Task: estimate the r2SCAN result for N-site As in PNO (space group Cc) (x_As = 25%).
Answer: calculated maximum gap around the Fermi energy 3.264 eV and calculated E_LUMO − E_HOMO 3.264 eV

Task: estimate the GAM result for a (100) slab of KAuCl2 (space group C2/m) (thickness t = 12.2 Å).
Answer: E_surf 0.08 J m-2